Simulation summary

wurtzite gallium mononitride, phosphorus-vacancy pair (PN–VN), charge 0, spin 1/2, about Cs symmetry, nucleus: Ga with 4 N at 1.94 to 1.95 Å, 3.2 Å from the atom with the most spin, mean of 2 alike / PBEsol on HSE06 geometries (remark: the isotropic part lacks core polarization) / isotropic ⁶⁹Ga hyperfine coupling a 55.3 MHz / axial ⁶⁹Ga hyperfine coupling b (A∥ = a + 2b) 2.17 MHz
beta-gallia, nitrogen-vacancy pair (NO–VO), charge +2, spin 1/2, on the O site with 4 Ga at a mean 2.01 Å and the O site with 3 Ga at a mean 1.87 Å, about C1 symmetry, nucleus: Ga with 3 O at 1.83 to 1.87 Å and 1 N at 1.90 Å, 1.9 Å from the atom with the most spin / r²SCAN on HSE06 geometries (remark: the isotropic part lacks core polarization; in a test radical the isotropic part was over 25% off the all-electron value) / isotropic ⁶⁹Ga hyperfine coupling a -124 MHz / axial ⁶⁹Ga hyperfine coupling b (A∥ = a + 2b) 3.01 MHz
indium gallium zinc oxide (InGaZnO4) (space group P2/m, no. 10), indium vacancy (VIn), Ga and Zn ordered in rows, charge -1, spin 1, on the In site with 6 O at a mean 2.19 Å, about C2h symmetry, nucleus: Ga with 5 O at 1.87 to 2.17 Å, 3.7 Å from the atom with the most spin, mean of 4 alike / PBEsol on HSE06 geometries (remark: this charge is never the stable one; the isotropic part lacks core polarization) / isotropic ⁶⁹Ga hyperfine coupling a -4.59 MHz / axial ⁶⁹Ga hyperfine coupling b (A∥ = a + 2b) 0.13 MHz
zinc-blende gallium monoarsenide, hydrogen in an interstitial position (H_i), charge 0, spin 1/2, about C3v symmetry, nucleus: Ga with 4 As at 2.44 to 2.46 Å, 5.86 Å from the atom with the most spin, mean of 3 alike / PBEsol on HSE06 geometries (remark: this charge is never the stable one; the isotropic part lacks core polarization) / isotropic ⁶⁹Ga hyperfine coupling a 120 MHz / axial ⁶⁹Ga hyperfine coupling b (A∥ = a + 2b) 2.28 MHz
3C-gallium monophosphide, gallium–phosphorus divacancy (VGa–VP), charge -1, spin 1/2, about Cs symmetry, nucleus: Ga with 4 P at 2.36 to 2.38 Å, 3.73 Å from the atom with the most spin, mean of 2 alike / HSE06 (remark: this charge is never the stable one; the isotropic part lacks core polarization) / isotropic ⁶⁹Ga hyperfine coupling a 40.8 MHz / axial ⁶⁹Ga hyperfine coupling b (A∥ = a + 2b) 1.99 MHz